formula & symmetry & expt. & method & calculated band gap [eV] \\
\hline
HfO2 & P3121 & HfO2 (amorphous): band gap 5.7 eV (electron energy loss spectroscopy) & SCAN & 4.89 \\